Computed values

NiSi2 [Fm-3m], Bi_{Si} center, 25% Bi doping; DFT-r2SCAN; DOS near EF (about ±0.4 eV): 0.385 states/eV per atom
Hf5ZrN6 [C2/m]; DFT-PBE; DOS near EF (about ±0.4 eV): 0.288 states/eV per atom
Ti [P6/mmm]; DFT-r2SCAN; DOS near EF (about ±0.4 eV): 1.022 states/eV per atom
WN [P63mc], (10-10) surface, 7.5 Å film; PW91; DOS near EF (about ±0.4 eV): 0.575 states/eV per atom
TiMoTe4, Bi_{Ti} center in a sheet, 25% Bi doping; DFT (LDA); DOS near EF (about ±0.4 eV): 0.625 states/eV per atom
LaB4C2 [P4/mmm], neutral B-on-C antisite, 28-atom cell; DFT-PBEsol; DOS near EF (about ±0.4 eV): 0.254 states/eV per atom
ScOs2 [P6_3/mmc]; DFT-PBE; DOS near EF (about ±0.4 eV): 0.924 states/eV per atom
MnPtGa [P6_3/mmc], Ti_{Mn} center, 16.7% Ti doping; DFT (LDA); DOS near EF (about ±0.4 eV): 0.610 states/eV per atom; spin polarization near EF: -18.27 %; net μ_spin per cell: 14.89 μ_B; maximum site-projected spin moment: 3.020 μ_B
HfZrC2 [R-3m], neutral V_{C} center, 28 atoms/cell; revPBE; DOS near EF (about ±0.4 eV): 0.187 states/eV per atom
Pu2C3-type La2C3; PBE+D4; DOS near EF (about ±0.4 eV): 0.656 states/eV per atom
NiAs-type PdTe; DFT-r2SCAN; DOS near EF (about ±0.4 eV): 0.481 states/eV per atom
W2MoSi6 [Immm], Ge_{Si} center (next to 2 Mo, 5 Si and 3 W), 16.7% Ge doping; DFT-PBE; DOS near EF (about ±0.4 eV): 0.156 states/eV per atom
hcp Hf [P63/mmc], neutral H interstitial, 36-atom cell; DFT-PBE; DOS near EF (about ±0.4 eV): 0.909 states/eV per atom
Zr4As5P3 [Pm]; MS2; DOS near EF (about ±0.4 eV): 0.166 states/eV per atom
NaFe4Sb12 skutterudite; DFT-PBEsol; DOS near EF (about ±0.4 eV): 0.714 states/eV per atom; spin polarization near EF: -56.79 %; maximum site-projected spin moment: 0.746 μ_B; vs experimental value: ordered moment 0.6 μB (filled skutterudite, powder, for Fe, 2 K, neutron diffraction)
YbSi [Cmcm], neutral O_{i} center, 32 atoms/cell; DFT-PBEsol; DOS near EF (about ±0.4 eV): 0.340 states/eV per atom
WTiGe2 [Pmm2], Ga substituting for Ge (next to 6 Ge, 2 Ti and 4 W), 6.25% Ga; DFT-PBEsol; DOS near EF (about ±0.4 eV): 0.472 states/eV per atom
WNbS2Se2 [P3m1], P_{Se} center (next to 3 Nb), 1 out of 8; PBE+D3(BJ); DOS near EF (about ±0.4 eV): 0.417 states/eV per atom
InBAs2 [P-4m2]; revPBE; DOS near EF (about ±0.4 eV): 0.086 states/eV per atom
RuIr6 [C2/m]; DFT-PBEsol; DOS near EF (about ±0.4 eV): 0.906 states/eV per atom
NbWS4 [C2/m]; DFT (LDA) (remark: doubtful); DOS near EF (about ±0.4 eV): 0.431 states/eV per atom
TaWCo6 [P-6m2], Pt_{Co} center (site 1 of 2), 16.7% Pt doping; DFT (LDA); DOS near EF (about ±0.4 eV): 0.869 states/eV per atom; net μ_spin per cell: 0.001 μ_B; maximum site-projected spin moment: 0.001 μ_B
Nb2S3Se [P3m1], Ta_{Nb} center (next to 6 S), 1 out of 8; optB88-vdW (remark: doubtful); DOS near EF (about ±0.4 eV): 0.671 states/eV per atom
Cd2SSe [R-3m], neutral Cd interstitial, 28-atom cell; PBE+D3; DOS near EF (about ±0.4 eV): 0.104 states/eV per atom
CoNi3Si8 [Cmmm]; DFT-r2SCAN; DOS near EF (about ±0.4 eV): 0.162 states/eV per atom
ZrTi2VSi4 [Pmmm]; DFT-PBEsol; DOS near EF (about ±0.4 eV): 0.612 states/eV per atom
alpha-SnO [P4/nmm]; r2SCAN+rVV10; DOS near EF (about ±0.4 eV): 0.036 states/eV per atom
fcc Al; DFT (LDA) (remark: doubtful); DOS near EF (about ±0.4 eV): 0.423 states/eV per atom
C49 ZrSi2, Zn_{Si} center (next to 4 Si and 4 Zr), 1-in-20 doping, with +1.2% equibiaxial strain parallel to (001); DFT-r2SCAN; DOS near EF (about ±0.4 eV): 0.208 states/eV per atom
Ru2Al3 [I4/mmm]; DFT-PBE; DOS near EF (about ±0.4 eV): 0.314 states/eV per atom
Ni3Ag3Sn2 [P-4m2]; DFT-PBEsol; DOS near EF (about ±0.4 eV): 0.549 states/eV per atom
Ti2WMoSi4 [Pmm2], +1.5% biaxial strain in the (001) plane, indexed on the ordered cell; DFT-PBE; DOS near EF (about ±0.4 eV): 0.449 states/eV per atom